When TaBaNS₂ (P4mm) is calculated with r2SCAN+rVV10, the incompressibility is 82 GPa. We ran r2SCAN+rVV10 on AlBeZnLiO₄ (I4̄) and found that its incompressibility is 150 GPa. When Mg3Rh2H12 (P-3) is calculated with DFT (r2SCAN), the incompressibility is 50 GPa. We ran DFT (r2SCAN) on Rh₄MnLa₂B₄ (Fmmm) and found that its incompressibility is 156 GPa. We ran r2SCAN+U on LuCuO3 (P21212) and found that its incompressibility is 162 GPa. We ran DFT (r2SCAN) on Sn₄FeTa (P4/nbm) and found that its incompressibility is 85 GPa. We ran DFT (r2SCAN) on Mn₇V₂Nb₃ (P4/mmm) and found that its incompressibility is 113 GPa. When V₈Sr₇O₂₄ (Pm3̄m) is calculated with DFT (r2SCAN), the incompressibility is 197 GPa. We ran r2SCAN+rVV10 on InLiSe₂ (Pna2₁) and found that its incompressibility is 35 GPa. We ran DFT (r2SCAN) on CaMn4C3 (P4/mmm) and found that its incompressibility is 142 GPa. When AlClF₄ (P2₁/c) is calculated with DFT (r2SCAN), the incompressibility is 37 GPa. We ran DFT (r2SCAN) on Ta₂Mg₂YLaCa₂O₁₂ (P1) and found that its incompressibility is 157 GPa.